First-principles data

crystal & system & functional & lattice constant a [Å] & lattice constant b [Å] & lattice constant c [Å] & mean distance from the doped site to its 2 nearest neighbours [Å] & change in volume per atom [%] \\
\hline
FeB-type titanium monoboride & Al dopant on a B site (Al$_{\mathrm{B}}$), 1 in every 16 substituted & r2SCAN meta-GGA & 6.168 & 3.088 & 4.600 & 2.091 & 3.379 \\